- cubic GaN, doped with 10^17 cm⁻³ Mg, grown at 1200 °C with anion share 1 and 10^−2 bar of hydrogen: r2SCAN (remark: hydrogen from H2 or its compound with the anion, whichever gives it the lower chemical potential) electron chemical potential at 300 K 0.184 eV